{"compound": "HCOO on CH2CHCHCH2-precovered Ru(0001) (2.0 CH2CHCHCH2/nm²)", "system": "cell cross-section 1.02 nm^2", "method": "rev-vdW-DF2", "remark": "this method missed its lab check on clean surfaces", "formation energy relative to H2O(g), CH4(g) and H2(g) [eV]": 0.69, "change in adsorbate binding energy from the clean surface (positive = weakened, negative = strengthened) [eV]": 0.01}